Computed values

According to DFT-PBE, the (110) surface of CoNiAl2 (space group Pmm2) (8.7 Å film) has an E_vac − EF of 4.5 eV. According to DFT-PBE, ordered Si0.25Ge0.75O2 (space group C2, No. 5) has a calculated electronic band gap of 3.6 eV.